Calculated properties

compound  symmetry  case  theory  remark  static dielectric constant ε_0
Be2Zn2SeS3  C2  -  PBEsol  -  9
Li₂RbCsTe₂  P4mm  -  PBEsol  -  9
Al₂GaYN₄  Pmm2  keeping the ScGaAl₂N₄ lattice  r2SCAN  -  10
GaCuCl₄  I4̄  -  PBEsol  -  5
Mg2CdZnTe4  P-4m2  +1% biaxial strain in the (110) plane  r2SCAN  -  9
SnLaKF₆  P3  -  PBEsol  -  19
gamma-H₂CdO₂  -  -  r2SCAN+D3(BJ)-ATM  -  7
Mg₂PSb₃  Cmc2₁  -  r2SCAN  doubtful  16